First-principles data

1. ScTiB4 in P6/mmm, spin-orbit: if heavy: r2SCAN electrical resistivity of a square nanowire 8 nm wide at room temperature (r2SCAN, with any SOC correction) 21.3 uOhm cm
2. rhombohedral TiNbC₂ in R3̄m: r2SCAN G-modulus 210 GPa, elastic modulus (E) 507 GPa